| crystal | system | method | remark | result |
|---|---|---|---|---|
| Ag–Ba pair (neutral atoms, isolated) | energetically most favorable electronic state identified | scalar-relativistic r2SCAN | - | splitting between the two lowest-energy electron configurations found (R = 0.9 Å) 0.34 eV; splitting between the two lowest-energy electron configurations found (R = 1 Å) 0.25 eV; splitting between the two lowest-energy electron configurations found (R = 1.1 Å) 0.57 eV; splitting between the two lowest-energy electron configurations found (R = 1.2 Å) 0.69 eV; splitting between the two lowest-energy electron configurations found (R = 1.3 Å) 0.67 eV; splitting between the two lowest-energy electron configurations found (R = 1.4 Å) 0.56 eV |
| Kr–Lu pair (neutral atoms, isolated) | energetically most favorable electronic state identified | scalar-relativistic r2SCAN | - | splitting between the two lowest-energy electron configurations found (R = 1.2 Å) 0.79 eV; splitting between the two lowest-energy electron configurations found (R = 1.3 Å) 0.21 eV; splitting between the two lowest-energy electron configurations found (R = 1.4 Å) 0.67 eV; splitting between the two lowest-energy electron configurations found (R = 1.5 Å) 0.62 eV; splitting between the two lowest-energy electron configurations found (R = 1.6 Å) 0.45 eV; splitting between the two lowest-energy electron configurations found (R = 1.8 Å) 0.25 eV |
| Si–Rb pair (neutral atoms, isolated) | energetically most favorable electronic state identified | scalar-relativistic r2SCAN | - | splitting between the two lowest-energy electron configurations found (R = 0.25 Å) 0.45 eV; splitting between the two lowest-energy electron configurations found (R = 0.3 Å) 0.48 eV; splitting between the two lowest-energy electron configurations found (R = 0.4 Å) 0.95 eV; splitting between the two lowest-energy electron configurations found (R = 0.45 Å) 0.34 eV; splitting between the two lowest-energy electron configurations found (R = 0.5 Å) 0.45 eV; splitting between the two lowest-energy electron configurations found (R = 0.6 Å) 0.18 eV |
| Si–Zr pair (neutral atoms, isolated) | energetically most favorable electronic state identified | scalar-relativistic r2SCAN | - | splitting between the two lowest-energy electron configurations found (R = 0.5 Å) 0.73 eV; splitting between the two lowest-energy electron configurations found (R = 0.9 Å) 0.08 eV; splitting between the two lowest-energy electron configurations found (R = 1 Å) 0.71 eV; splitting between the two lowest-energy electron configurations found (R = 1.1 Å) 0.55 eV; splitting between the two lowest-energy electron configurations found (R = 1.2 Å) 0.20 eV; splitting between the two lowest-energy electron configurations found (R = 1.3 Å) 0.21 eV |
| Fe–Hf pair (neutral atoms, isolated) | energetically most favorable electronic state identified | scalar-relativistic r2SCAN | - | splitting between the two lowest-energy electron configurations found (R = 1.3 Å) 0.77 eV; splitting between the two lowest-energy electron configurations found (R = 1.4 Å) 0.87 eV; splitting between the two lowest-energy electron configurations found (R = 1.8 Å) 0.47 eV |
| Mg–Br pair (neutral atoms, isolated) | energetically most favorable electronic state identified | scalar-relativistic r2SCAN | the basis may hold a barely bound electron too tightly | splitting between the two lowest-energy electron configurations found (R = 0.6 Å) 0.23 eV |
| He–Au pair (neutral atoms, isolated) | energetically most favorable electronic state identified | scalar-relativistic r2SCAN | - | splitting between the two lowest-energy electron configurations found (R = 0.1 Å) 0.22 eV; splitting between the two lowest-energy electron configurations found (R = 0.125 Å) 0.26 eV; splitting between the two lowest-energy electron configurations found (R = 0.15 Å) 0.32 eV; splitting between the two lowest-energy electron configurations found (R = 0.2 Å) 0.38 eV; splitting between the two lowest-energy electron configurations found (R = 0.25 Å) 0.44 eV; splitting between the two lowest-energy electron configurations found (R = 0.3 Å) 0.56 eV |
| C–Ca pair (neutral atoms, isolated) | energetically most favorable electronic state identified | scalar-relativistic r2SCAN | - | splitting between the two lowest-energy electron configurations found (R = 0.125 Å) 0.21 eV; splitting between the two lowest-energy electron configurations found (R = 0.2 Å) 0.23 eV; splitting between the two lowest-energy electron configurations found (R = 0.25 Å) 0.23 eV; splitting between the two lowest-energy electron configurations found (R = 0.3 Å) 0.27 eV; splitting between the two lowest-energy electron configurations found (R = 0.35 Å) 0.58 eV; splitting between the two lowest-energy electron configurations found (R = 1.5 Å) 0.52 eV |